When Pt₄Se₁₀Sn [P-3m1] is calculated with TASK, the near-Fermi-level density of states (DOS, window half-width ≈ 0.4 eV) is 0.111 states/eV per atom.
When Pt on the Sn site in Heusler Co₂MnSn (1 out of 8) is calculated with MS-B86bl, the near-Fermi-level density of states (DOS, window half-width ≈ 0.4 eV) is 0.478 states/eV per atom, the degree of spin polarisation around EF is 16.80 %, the total magnetic moment per cell is 45.37 μ_B and the highest spin magnetic moment among all atomic sites is 3.405 μ_B.
When Ce₄F₄Se₃Te [I4mm] is calculated with GGA-PBEsol, the near-Fermi-level density of states (DOS, window half-width ≈ 0.4 eV) is 2.338 states/eV per atom, the degree of spin polarisation around EF is 87.42 %, the highest spin magnetic moment among all atomic sites is 0.942 μ_B and the excess enthalpy over a mechanical mixture of P4/nmm CeTeF and P4/nmm CeSeF is 21.99 meV/atom.
We ran r2SCAN meta-GGA on Cu₂SbTi [P4/mmm] and found that its near-Fermi-level density of states (DOS, window half-width ≈ 0.4 eV) is 0.453 states/eV per atom.
We ran WC on CsCl-type RuSi [Pm-3m] and found that its near-Fermi-level density of states (DOS, window half-width ≈ 0.4 eV) is 0.150 states/eV per atom.
We ran GGA-PBEsol on a neutral Ga vacancy (next to 8 Ga and 4 Mg) in Ga₆MgZn [P4/mmm] (cell size N_atoms = 32) and found that its near-Fermi-level density of states (DOS, window half-width ≈ 0.4 eV) is 0.378 states/eV per atom.
We ran vdW-DF3-opt2 on CN₆Nb₄Ta₃ [I4mm] and found that its near-Fermi-level density of states (DOS, window half-width ≈ 0.4 eV) is 0.418 states/eV per atom.
When Cu3Al [P63/mmc] is calculated with MGGAC, the near-Fermi-level density of states (DOS, window half-width ≈ 0.4 eV) is 0.279 states/eV per atom.
When famatinite Cu₃S₄Sb is calculated with DFT-LDA, the near-Fermi-level density of states (DOS, window half-width ≈ 0.4 eV) is 0.301 states/eV per atom.
When ZrIBr2 [Ama2] is calculated with HISS (remark: doubtful: the cell's symmetry or starting geometry may have kept it from a lower structure), the near-Fermi-level density of states (DOS, window half-width ≈ 0.4 eV) is 0.093 states/eV per atom.
When Ca4Ag16BiSb3 [P-43m] is calculated with r2SCAN meta-GGA, the near-Fermi-level density of states (DOS, window half-width ≈ 0.4 eV) is 0.346 states/eV per atom and the excess enthalpy over a mechanical mixture of F-43m CaAg₄Bi and F-43m CaAg₄Sb is -0.850 meV/atom.
We ran OFR2 on C₄TaV₂W [P2/m] and found that its near-Fermi-level density of states (DOS, window half-width ≈ 0.4 eV) is 0.505 states/eV per atom.